First-principles data

According to WC, a neutral vacancy on the lutetium sublattice (VLu) in orthorhombic LuScZrO5 (Cmc21, #36) (vs. pure elements, 32 atoms/cell) (remark: doubtful: it includes the strain energy of another functional's geometry) has a formation energy E_f of 13.78 eV.